First-principles data

We ran optB88-vdW on a neutral V-on-Mo antisite (site 2 of 3) in TaVMo6 (P4/mmm) (32-atom cell, from the pure elements) (remark: doubtful: it includes the strain energy of another functional's geometry) and found that its formation energy is -0.16 eV.
We ran GAM on a (001)-oriented surface of tantalum nickel phosphide TaNi<sub>4</sub>P<sub>2</sub> (No. 136) (slab thickness = 7.0 Å) and found that its density of states within about 0.2 eV of the Fermi level is 0.752 states/eV per atom.
We ran r²SCAN on Rb2Cu2ZrS4 (C2/m) and found that its shortest distance between two atoms is 2.301 Å.
We ran MACE-MPA-0 (machine-learned potential) on a neutral interstitial B atom (B<sub>i</sub>) in AlTa<sub>2</sub>C MAX phase (32-atom cell, μ<sub>i</sub> = μ<sub>i</sub>(pure element)) (remark: doubtful) and found that its formation energy is 0.59 eV.
When Zn2ZrTi3O10 (Cm) is calculated with SevenNet-0 (machine-learned potential), the formation energy is -2.70 eV/atom.
When Hf substituting for Mn in MnCo2Al4 (R-3m) (1 in 6) is calculated with GGA-PBEsol, the substitution energy is 0.45 eV.
When a nanosheet of Sb<sub>2</sub>S<sub>3</sub> (No. 2) (2-layer stack) is calculated with r²SCAN+D3(BJ), the mean electron effective mass is 0.71 m_e.
We ran HSE on a substitutional Sb impurity at the Ge site (Sb<sub>Ge</sub>) (site 3 of 5) in ordered Sn<sub>0.375</sub>Ge<sub>0.3125</sub>Si<sub>0.3125</sub> (No. 156) (1 out of 15) and found that its calculated gap between filled and empty levels is 0.000 eV.